Within r2SCAN, tetragonal Ti₂NbSi₂ (No. 127) (+1.5% uniaxial strain parallel to [110]) is found to have a lowest zone-center optical phonon frequency (negative if imaginary) of 122.5 cm^-1.

RaNiBr6 (R-3m) was studied in r2SCAN, where its lowest zone-center optical phonon frequency (negative if imaginary) equals -26.55 cm^-1.

Within PBEsol, cubic RuPdGaAl (No. 216) is found to have a lowest zone-center optical phonon frequency (negative if imaginary) of 171.9 cm^-1, an electron-phonon mass enhancement parameter λ of 0.247 and a conduction-electron mean free path at room temperature of 20.11 nm.

Within PBEsol, tetragonal Al₂Se₅ (No. 87) (+2% uniaxial strain parallel to [100]) is found to have a lowest zone-center optical phonon frequency (negative if imaginary) of 97.90 cm^-1, a direction-averaged optical dielectric constant of 9.855 and a n∞ (orientational average) of 3.139.

tetragonal MgSc₂Cd (No. 123) (keeping the MgSc₂In lattice) was studied in HSE06, where its lowest zone-center optical phonon frequency (negative if imaginary) equals 124.0 cm^-1.

Within PBEsol, monoclinic Pd₂Te₂SeS (No. 6) is found to have a lowest zone-center optical phonon frequency (negative if imaginary) of 82.88 cm^-1, an electron-phonon mass enhancement parameter λ of 0.485 and a conduction-electron mean free path at room temperature of 6.196 nm.

Within r2SCAN, monoclinic NaInZrSe₃ (No. 11) is found to have a lowest zone-center optical phonon frequency (negative if imaginary) of 47.53 cm^-1.

Within r2SCAN, cubic Pt₄AlGa₃Ge₄ (No. 215) (ε = +2% along [001], all other strain components zero) is found to have a lowest zone-center optical phonon frequency (negative if imaginary) of 81.15 cm^-1.

NaLiSn2Br6 (R3) was studied in PBEsol, where its lowest zone-center optical phonon frequency (negative if imaginary) equals 39.58 cm^-1, its direction-averaged optical dielectric constant equals 4.844, its n∞ (orientational average) equals 2.201 and its birefringence n∥ − n⊥ relative to the optic axis equals 0.001.

tetragonal NaLiTeO₄ (No. 82) (+1.6% uniaxial strain parallel to [110]) was studied in HSE06, where its lowest zone-center optical phonon frequency (negative if imaginary) equals 142.5 cm^-1.

hexagonal LiSnAs (No. 186) was studied in PBEsol, where its lowest zone-center optical phonon frequency (negative if imaginary) equals 48.08 cm^-1.

Al4PAsSb2 (R3m) was studied in PET-MAD-S 1.6 (machine-learned potential), where its lowest zone-center optical phonon frequency (negative if imaginary) equals 46.38 cm^-1.